formula  space group  system  functional  isomer shift against NpAl2 (Np) [mm/s]
FrNpSe2  P63/mmc  237Np Mössbauer spectrum  r2SCAN+rVV10  24
NaInNpS4  Imma  237Np Mössbauer spectrum  r2SCAN+rVV10  -3
NaAgNpCl6  P-31c  237Np Mössbauer spectrum  DFT (r2SCAN)  -4
Ba2I8Np  C2/m, monoclinic  Mössbauer signal from 237Np nuclei  DFT (r2SCAN)  3